{"compound": "reaction Ru(chd)(CO)3* + O* → Ru(cyclo[CH2CHCHCHCHCH])(CO)3* + OH* on Ru(0001)", "system": "chd: 1,3-cyclohexadiene", "method": "RPBE//rev-vdW-DF2", "activation barrier from the separately adsorbed reactants [eV]": 1.95}
{"compound": "the reaction cyclo[C(CH2CH3)(O)CCHCHCHCH]* + O* → cyclo[C(CH2CH3)(O)CCCHCHCH]* + OH* on Mo(321)", "method": "optB88-vdW//rev-vdW-DF2", "remark": "the same calculation in rev-vdW-DF2 missed its lab check", "activation barrier from the separately adsorbed reactants [eV]": 1.37}
{"compound": "the reaction Rh(CH2CHCH2)(CO)2* + O* → Rh(CH2CHCH2)(CO)* + CO2* on Rh(211)", "method": "RPBE//rev-vdW-DF2", "remark": "the saddle is only one stage's, and another may be higher; DFT didn't follow the whole path", "activation barrier from the separately adsorbed reactants [eV]": 1.66}
{"compound": "reaction Ir(Me-amd)(CO)2* + O* → Ir(CO)2* + CH3NC(CH3)(O)NCH3* on Ir(111)", "system": "Me-amd: N,N'-dimethylacetamidinate", "method": "RPBE//rev-vdW-DF2", "remark": "only an estimate, as no saddle converged; further bonds break past the saddle", "activation barrier from the separately adsorbed reactants [eV]": 1.86}